Simulation summary

Crystal & Space group & System & Method & Remark & Result \\
\hline
RuIn₂ & P4/mmm, tetragonal & - & MACE-MPA-0 (machine-learned potential) & - & mean atomic volume 21.6 Å³ per atom \\
TaRu₅Al₄ & P4/mmm, tetragonal & - & AM05 & - & formation energy from the elements -0.62 eV atom⁻¹ \\
Cu₄ZrS₄ & I4̄2m, tetragonal & - & DFT (r2SCAN) & - & a-axis length 5.545 Å; lattice constant c 10.74 Å; ρ 4.763 g cm⁻³; average nearest-neighbor distance ⟨d_NN⟩ 2.323 Å \\
wurtz-kesterite Ag₂ZnSiS₄ & - & +3% biaxial strain parallel to (010), zero out-of-plane strain & DFT (PBEsol) & without LO-TO splitting & maximum zone-center phonon frequency (no LO-TO splitting) 480 cm-1 \\